{"compound": "InF3(01-12)", "system": "reaction InCl2* + F* → In vacancy + InFCl2(g) at a top In atom (originally bonded to 6 F), surface area of 1.17 nm² per cell", "method": "RPBE//r2SCAN+rVV10", "remark": "not checked against measurements; a state may be metastable", "desorption energy (E_des) of the etch product [eV]": 2.22}
{"compound": "α-AlF3(01-12) with one added AlF3 unit", "system": "reaction Al(hfac)3* → Al(hfac)3(g) at the added Al atom (originally bonded to 5 F), 1.92 nm² cell", "method": "RPBE//r2SCAN+rVV10", "remark": "not checked against measurements; a state may be metastable", "desorption energy (E_des) of the etch product [eV]": -0.90}
{"compound": "fluorinated m-ZrO2(-111) with 18.0 F/nm²", "system": "reaction ZrCl* + 3 F* → Zr vacancy + ZrF3Cl(g) at a top Zr atom (originally bonded to already come out onto the surface, 6.4 Å from its site, and has 6 F), 1.33 nm² cell of a rebuilt version of the surface", "method": "RPBE//r2SCAN+rVV10", "remark": "not checked against measurements; the surface has many rebuilt forms, and lower ones may exist; the surface is metastable, as it has a lower form", "desorption energy (E_des) of the etch product [eV]": 0.81}
{"compound": "(0001) surface of fluorinated α-Al2O3, 10.2 F atoms/nm²", "system": "reaction Al(PMe3)2* + 3 F* → Al vacancy + AlF3(PMe3)2(g) at a top Al atom (originally bonded to 3 F and 3 O), 1.37 nm² cell of a rebuilt version of the surface", "method": "rev-vdW-DF2//r2SCAN+rVV10", "remark": "not checked against measurements; a state may be metastable; the starting site has a lower form; the surface has many rebuilt forms, and lower ones may exist", "desorption energy (E_des) of the etch product [eV]": 3.97}
{"compound": "NiF2(110)", "system": "reaction Ni(CH3)2* → Ni vacancy + Ni(CH3)2(g) at a top Ni atom (originally bonded to 5 F), 1.20 nm² cell", "method": "HSE06-D3(BJ)//r2SCAN+rVV10", "remark": "not checked against measurements; another spin state is close in energy; includes a rearrangement of the surface", "desorption energy (E_des) of the etch product [eV]": 2.54}
{"compound": "amorphous HfO2 (6.7 F nm⁻²)", "system": "reaction Hf(Me2amd)3* + F* → Hf vacancy + HfF(Me2amd)3(g) (Me2amd = N,N'-dimethylacetamidinate) at a top Hf atom (originally bonded to 5 F and 1 O), surface area of 1.19 nm² per cell", "method": "ωB97M-V//r2SCAN+rVV10", "remark": "not checked against measurements; a state may be metastable; crowded by its periodic images; one patch of a glass that a learned potential made; the surface is metastable, as it has a lower form", "desorption energy (E_des) of the etch product [eV]": 5.38}
{"compound": "fluorinated β-Ga2O3 (010) surface with an F coverage of 11.6 nm⁻²", "system": "reaction Ga(SCH3)2* + F* → Ga vacancy + GaF(SCH3)2(g) at a top Ga atom (originally bonded to 3 F and 2 O), surface area of 1.37 nm² per cell", "method": "RPBE//r2SCAN+rVV10", "remark": "not checked against measurements; a state may be metastable; the surface is metastable, as it has a lower form", "desorption energy (E_des) of the etch product [eV]": 2.21}
{"compound": "NiCl2(10-14) with a single NiCl2 unit added", "system": "reaction Ni(NH3)* + 2 Cl* → NiCl2(NH3)(g) at the added Ni atom (originally bonded to 4 Cl), surface area of 1.44 nm² per cell", "method": "HSE06-D3(BJ)//r2SCAN+rVV10", "remark": "not checked against measurements", "desorption energy (E_des) of the etch product [eV]": 1.88}
{"compound": "amorphous-state HfF4", "system": "reaction HfCl2* + 2 F* → Hf vacancy + HfF2Cl2(g) at a top Hf atom (originally bonded to 6 F), surface area of 1.39 nm² per cell", "method": "r2SCAN+rVV10", "remark": "not checked against measurements; one site of one small amorphous model", "desorption energy (E_des) of the etch product [eV]": 2.93}
{"compound": "YF3(010)", "system": "reaction YCl* + 2 F* → Y vacancy + YF2Cl(g) at a top Y atom (originally bonded to 8 F), surface area of 1.66 nm² per cell", "method": "r2SCAN+rVV10", "remark": "not checked against measurements", "desorption energy (E_des) of the etch product [eV]": 6.45}
{"compound": "(-111) surface of β-ZrF4", "system": "reaction ZrBr2* + 2 F* → Zr vacancy + ZrF2Br2(g) at a top Zr atom (originally bonded to 6 F), surface area of 1.80 nm² per cell", "method": "ωB97M-V//r2SCAN+rVV10", "remark": "not checked against measurements; a state may be metastable", "desorption energy (E_des) of the etch product [eV]": 2.26}
{"compound": "fluorinated bixbyite In2O3(111), with 3.4 F per nm²", "system": "reaction In(acac)* + 2 F* → In vacancy + InF2(acac)(g) at a top In atom (originally bonded to 3 O and 3 F), 1.78 nm² cell", "method": "r2SCAN+rVV10", "remark": "not checked against measurements; a state may be metastable", "desorption energy (E_des) of the etch product [eV]": 6.02}
{"compound": "δ-ZnCl2(100) surface", "system": "reaction Zn(CH3CN)* + 2 Cl* → Zn vacancy + ZnCl2(CH3CN)(g) at a top Zn atom (originally bonded to 4 Cl), surface area of 1.82 nm² per cell", "method": "rev-vdW-DF2//r2SCAN+rVV10", "remark": "not checked against measurements", "desorption energy (E_des) of the etch product [eV]": 2.09}
{"compound": "fluorinated rutile SnO2(110), with 9.3 F per nm²", "system": "reaction Sn(HCOO)2* + 2 F* → Sn vacancy + SnF2(HCOO)2(g) at a top Sn atom (originally bonded to 5 O and 1 F), 1.29 nm² cell", "method": "HSE06-D3(BJ)//r2SCAN+rVV10", "remark": "not checked against measurements; a state may be metastable; sensitive to the slab's thickness", "desorption energy (E_des) of the etch product [eV]": 4.32}
{"compound": "HfF4(100)", "system": "reaction Hf(HCOO)2* + 2 F* → Hf vacancy + HfF2(HCOO)2(g) at a top Hf atom (originally bonded to 6 F), 1.52 nm² cell", "method": "ωB97M-V//r2SCAN+rVV10", "remark": "not checked against measurements", "desorption energy (E_des) of the etch product [eV]": 4.78}
{"compound": "fluorinated m-ZrO2(-111) with 18.0 F/nm²", "system": "reaction ZrBr2* + 2 F* → Zr vacancy + ZrF2Br2(g) at a top Zr atom (originally bonded to already come out onto the surface, 6.4 Å from its site, and has 6 F), 1.33 nm² cell of a rebuilt version of the surface", "method": "rev-vdW-DF2//r2SCAN+rVV10", "remark": "not checked against measurements; the surface has many rebuilt forms, and lower ones may exist; the surface is metastable, as it has a lower form", "desorption energy (E_des) of the etch product [eV]": 1.93}
{"compound": "fivefold site of GaF3(01-12)", "system": "reaction Ga(NMe2)3* → Ga vacancy + Ga(NMe2)3(g) at a top Ga atom (originally bonded to 5 F), surface area of 2.01 nm² per cell", "method": "rev-vdW-DF2//r2SCAN+rVV10", "remark": "not checked against measurements; a state may be metastable", "desorption energy (E_des) of the etch product [eV]": 4.38}
{"compound": "MnCl2(10-14)", "system": "reaction Mn(acac)2* → Mn vacancy + Mn(acac)2(g) at a top Mn atom (originally bonded to 5 Cl), surface area of 1.58 nm² per cell", "method": "RPBE//r2SCAN+rVV10", "remark": "not checked against measurements", "desorption energy (E_des) of the etch product [eV]": -0.46}
{"compound": "bare rutile TiO2(110)", "system": "reaction Ti(hfac)4* + 4 H* (on O) → Ti vacancy holding 4 H + Ti(hfac)4(g) at a top Ti atom (originally bonded to 5 O), 1.15 nm² cell", "method": "r2SCAN+rVV10", "remark": "not checked against measurements; crowded by its periodic images; sensitive to the slab's thickness", "desorption energy (E_des) of the etch product [eV]": 2.49}
{"compound": "unmodified (10-10) surface of B4-type (wurtzite) ZnO", "system": "reaction ZnCl2(CH3CN)* + 2 H* (on O) → Zn vacancy holding 2 H + ZnCl2(CH3CN)(g) at a top Zn atom (originally bonded to 3 O), surface area of 1.34 nm² per cell", "method": "r2SCAN+rVV10", "remark": "not checked against measurements; a state may be metastable", "desorption energy (E_des) of the etch product [eV]": 3.25}
{"compound": "MgCl2(10-14)", "system": "reaction Mg(HCOO)* + Cl* → Mg vacancy + MgCl(HCOO)(g) at a top Mg atom (originally bonded to 5 Cl), 1.56 nm² cell", "method": "RPBE//r2SCAN+rVV10", "remark": "not checked against measurements", "desorption energy (E_des) of the etch product [eV]": 1.71}
{"compound": "CuCl2(001)", "system": "reaction Cu(CH3CN)2* + 2 Cl* → Cu vacancy + CuCl2(CH3CN)2(g) at a top Cu atom (originally bonded to 4 Cl), surface area of 1.67 nm² per cell", "method": "r2SCAN+rVV10", "remark": "not checked against measurements; a lower magnetic state may exist; a state may be metastable", "desorption energy (E_des) of the etch product [eV]": 2.57}
{"compound": "ZnF2(110)", "system": "reaction Zn(py)* + 2 F* → Zn vacancy + ZnF2(py)(g) (py = pyridine) at a top Zn atom (originally bonded to 5 F), surface area of 1.65 nm² per cell", "method": "rev-vdW-DF2//r2SCAN+rVV10", "remark": "not checked against measurements", "desorption energy (E_des) of the etch product [eV]": 3.61}
{"compound": "Ir(111) (one adatom)", "system": "reaction Ir(hfac)2* → Ir(hfac)2(g) at the added Ir atom (originally bonded to 3 Ir), surface area of 1.59 nm² per cell", "method": "RPBE//r2SCAN+rVV10", "remark": "not checked against measurements", "desorption energy (E_des) of the etch product [eV]": -0.16}